Compound; Case; Method; Remark; EB(O 1s) − ⟨EB(O 1s, defect-free film)⟩ [eV]
melt-quenched amorphous InGaZnO4 (quench rate 3 K/ps); "O atom (neighbours Ga at 1.80 Å (which has 4 O), Zn at 1.94 Å (4 O), Zn at 1.99 Å (5 O); 3.3 Å from the defect) at an O vacancy (charge 0; the missing O was bonded to 2 In, 1 Ga and 1 Zn; nearest metals Ga at 1.5 Å, Zn at 1.8 Å, In at 2.0 Å, In at 2.5 Å and Zn at 3.3 Å)"; r2SCAN ΔSCF; "not checked against measurements; a learned potential made the glass"; -0.24